Computed values

| compound | system | theory | remark | result |
|---|---|---|---|---|
| hydroxylated monoclinic HfO2(-111), with 2.3 terminal OH and 2.3 bridging OH per nm² | C atom (in C2H7OSi; bonded to 3 H and Si; one of 2 alike) of the adsorbed product of the step O-SiMe2(NMe2)* + H2O → O-SiMe2(OH)* + HNMe2 (earlier: SiMe2(NMe2)2 binds at O-H and loses NMe2 as HNMe2), coverage 0.76 per nm² | PBEsol ΔSCF on r2SCAN+rVV10 geometries | not checked against measurements; the product may have lower forms | core-level C 1s binding-energy shift (relative to C bonded to 3 H and Si in gaseous SiMe2(NMe2)2) -0.32 eV |
| silanol-terminated SiO2 (α-cristobalite, (101) face) with 4.9 single ≡Si–OH sites per nm² | C atom (in C12H31AlN3; bonded to 3 H and C; 1.8 Å above the adsorbate-free surface's top heavy atom; one of 3 alike) of reacted Al(NEt2)3 (turned into C12H31AlN3 (with H from the slab, on O)), adsorbed at a surface density of 0.61 × 10¹⁴ per cm² | r2SCAN ΔSCF on r2SCAN+rVV10 geometries | not checked against measurements; other products may be lower | core-level C 1s binding-energy shift (relative to C bonded to 3 H and C in gaseous Al(NEt2)3) 0.48 eV; initial-state part of the C 1s shift (relative to C bonded to 3 H and C in gaseous Al(NEt2)3) 0.99 eV; final-state (screening) part of the C 1s shift (relative to C bonded to 3 H and C in gaseous Al(NEt2)3) -0.51 eV |
| bare Ru(0001) slab | C atom (in C2H5Ga; bonded to 2 H, C and Ga) of reacted GaEt3 (split into C2H5Ga (on Ru) and 2 × C2H5 (on Ru)), adsorbed at a surface density of 0.99 × 10¹⁴ per cm² | PBEsol ΔSCF on r2SCAN+rVV10 geometries | not checked against measurements; other products may be lower | core-level C 1s binding-energy shift (relative to C bonded to 2 H, C and Ga in gaseous GaEt3, after adding the adsorbate-free surface's work function) -0.55 eV |
| clean Si(100)-p(2×2) surface with asymmetric dimers | C atom (bonded to 3 H and Ga; one of 3 alike) of intact adsorbed GaMe3, adsorbed at a surface density of 0.85 × 10¹⁴ per cm² | r2SCAN ΔSCF on r2SCAN+rVV10 geometries | not checked against measurements; at best metastable, as a reacted form is lower | core-level C 1s binding-energy shift (relative to C bonded to 3 H and Ga in gaseous GaMe3) -2.24 eV; initial-state part of the C 1s shift (relative to C bonded to 3 H and Ga in gaseous GaMe3) -0.32 eV; final-state (screening) part of the C 1s shift (relative to C bonded to 3 H and Ga in gaseous GaMe3) -1.92 eV |
| bare Mo(110) | C atom (bonded to H, 2 C and Hf; C-C 1.41 to 1.42 Å, C-Hf 2.53 Å; one of 5 alike) of intact adsorbed HfCp2Me2, coverage 0.89 per nm² | RPBE ΔSCF on r2SCAN+rVV10 geometries | not checked against measurements; partly dissociated, with a bond stretched by over 18%; at best metastable, as a reacted form is lower | core-level C 1s binding-energy shift (relative to C bonded to H, 2 C and Hf in gaseous HfCp2Me2, after adding the adsorbate-free surface's work function) -0.69 eV |
| amorphous Al2O3 with 7.2 OH per nm² | C atom (bonded to 3 H and C; one of 2 alike) of intact adsorbed iPrOH, coverage 0.90 per nm² | PBEsol ΔSCF on r2SCAN+rVV10 geometries | not checked against measurements; one small patch, and a learned potential made the glass; the surface is metastable, as it has a lower form | core-level C 1s binding-energy shift (relative to C bonded to 3 H and C in gaseous iPrOH) 0.04 eV |